crystal & system & functional & remark & desorption energy of the gas-phase product [eV] \\
\hline
α-cristobalite SiO2(101) with 4.9 Si-CH3 per nm² & etch step (*O)3Si(CH3) + HF(g) + HF(g) → (*O)2SiF(CH3) + *OH + HF(g) (HF breaking the Si-O back bond, with a second HF as the proton's relay), 1.63 nm² cell & RPBE//r2SCAN+rVV10 & not checked against measurements; a better way to the gas may need less & -0.06 \\